Calculated properties

Crystal; System; Method; Remark; Result
Al2O3 on a 4H-SiC(0001) substrate; "Si atom (bonded to 1 H at 1.48 Å and 3 C at 1.88 Å; 0.9 Å into the 4H-SiC from the interface at the Si face (0001) of 4H-SiC) in a stack"; HSE06 ΔSCF; "atoms' shifts narrowly missed their lab check; one small model of the interface; the frozen core made Si's shifts 12% too large in test molecules"; core-level Si 2p binding-energy shift (relative to the mean line inside the 4H-SiC) -0.16 eV
(111) intrinsic stacking fault in a zinc-blende GaAs0.5Sb0.5 random alloy; no segregation; r2SCAN; -; expansion normal to the fault 0.034 Å
(111)-oriented SrTiO3/LaScO3 perovskite superlattice; period of 3 + 1 cation planes, relaxed to zero stress, space group P1, axes a_pc ≤ b_pc ≤ c_pc; LDA; not checked against measurements; "lattice constant a 3.880 Å; lattice constant b 3.894 Å; lattice constant c 3.896 Å; volume per formula unit 58.87 Å³; mean bond angle at the anions that join octahedra 162.4 degrees; largest deviation of a cell angle from 90° 0.3 degrees"
CH4(ads) → CH3(ads) + H(ads) on Al-terminated Al3Ti(110); -; harmonic transition-state theory on optB88-vdW//rev-vdW-DF2; the same calculation in rev-vdW-DF2 missed its lab check on barriers; "log10 of the forward rate constant in s⁻¹ (200 °C) -5.7; log10 of the forward rate constant in s⁻¹ (300 °C) -2.8; log10 of the forward rate constant in s⁻¹ (400 °C) -0.8; log10 of the backward rate constant in s⁻¹ (300 °C, per site at unit coverages) 2.3; log10 of the reaction probability per collision from the gas (300 °C) -14.1"
Ti(OiPr)4 adsorbed on bare α-Al2O3(0001); molecular adsorption, coverage 0.73 nm⁻²; rev-vdW-DF2//r2SCAN+rVV10; not checked against measurements; adsorption energy (negative if bound) -4.74 eV
ReO2⁺ formation from gas-phase ReO2F (e⁻ + ReO2F → ReO2⁺ + F + 2e⁻); -; r2SCAN-D4//ωB97X-D3(BJ); "not checked against measurements; a ground state's spin is unsure"; thermochemical threshold energy at 0 K 15.24 eV
gaseous SiCl3OCH3; 10 Pa mixed with 100 Pa of N2; unimolecular rate theory on CCSD(T)//PBE0-D3(BJ); the same calculation in ωB97M-V missed its lab check on main-group rates; "log10 of the total one-step unimolecular decomposition rate in s⁻¹ (100 °C) -36.1; log10 of the total one-step unimolecular decomposition rate in s⁻¹ (200 °C) -25.7; log10 of the total one-step unimolecular decomposition rate in s⁻¹ (300 °C) -18.6; log10 of the total one-step unimolecular decomposition rate in s⁻¹ (400 °C) -13.3; temperature at which the total one-step unimolecular decomposition rate reaches 0.01 s⁻¹ 770 °C"
amorphous In-Ga-O with In:Ga = 3:1; "O atom (bonded to 3 In and 1 Ga; 2.60 Å from the defect) at interstitial H (charge +1; as a hydroxyl; nearest metals Ga at 2.4 Å, In at 2.5 Å, Ga at 2.5 Å, In at 2.6 Å and In at 3.3 Å)"; LAK on r2SCAN geometries; "such values missed their lab check; a learned potential made the glass"; quadrupole coupling C_Q of ¹⁷O 2.15 MHz
bare Ge(100), with buckled dimers (p(2×2)); "C atom (in CO; bonded to O, and to Ge of the surface) of reacted Mo(CO)6 (split into C5MoO5 (on Ge) and CO (on Ge)), coverage 0.78 per nm²"; PBEsol ΔSCF on r2SCAN+rVV10 geometries; "its lab check passed, but had no case like this; other products may be lower; less sure, as electrons probably drifted into a level that the hole pulls down"; core-level C 1s binding energy (from the vacuum level of the adsorbate-free surface, calibrated to one measured line) 291.30 eV
clean Cu(111) surface; "tetrakis(dimethylamido)zirconium adsorbed on a full inhibitor layer of acetylacetone (enol) (bound by Hacac → C5H7O2* + ½ H2; 2.7 per nm²), simulation cell cross-section 1.48 nm²"; r2SCAN+rVV10; not checked against measurements; molecular adsorption energy (negative if bound) -0.70 eV
clean (100)-oriented TiN surface; "reaction Mo(PhEt)2 → Mo(PhEt)* + PhEt* (Mo(PhEt)2 = bis(ethylbenzene)molybdenum) at a full inhibitor layer of aniline (bound by aniline → C6H6N* + ½ H2; 4.5 per nm²), less one molecule per cell,, simulation cell cross-section 1.78 nm²"; optB88-vdW//r2SCAN+rVV10; "not checked against measurements; a structure isn't fully relaxed; from a constrained structure, not a true saddle"; "transition-state energy (relative to the separated reactants) 4.26 eV; shift of the transition-state energy by the inhibitor (inhibited less uninhibited surface, each at its best site) 4.42 eV"
Si(111) slab with every first-layer Si terminated by a single OH; "Mo atom (in ClMoO2; bonded to 2 O and Cl, and to O of the surface) of the adsorbed product of the step O-H* + MoO2Cl2 → O-MoO2Cl* + HCl, surface coverage 0.87 nm⁻²"; r2SCAN+rVV10; "an idealized termination; the product may have lower forms"; "shortest bond length Mo-O 1.69 Å; longest bond length Mo-O 1.71 Å; bond length Mo-Cl 2.25 Å; bond length Mo-O (to the surface) 1.82 Å; height above the adsorbate-free surface's top heavy atom 1.6 Å"